{"compound": "ZnInGaO4 (indium gallium zinc oxide)", "space_group": "R3m", "system": "substitutional La on the Ga site, ordered model, charge q = 0, n_def = 1×10²⁰ cm⁻³", "method": "r2SCAN + T-matrix and Boltzmann transport", "remark": "this method missed its lab check; the real, disordered material conducts heat much less well", "⟨τph-def⁻¹⟩ at 0.5 THz [ns⁻¹]": 0.024, "⟨τph-def⁻¹⟩ at 1 THz [ns⁻¹]": 0.58, "⟨τph-def⁻¹⟩ at 1.5 THz [ns⁻¹]": 8.4, "⟨τph-def⁻¹⟩ at 2 THz [ns⁻¹]": 200, "⟨τph-def⁻¹⟩ at 3 THz [ns⁻¹]": 60, "⟨τph-def⁻¹⟩ at 4 THz [ns⁻¹]": 43}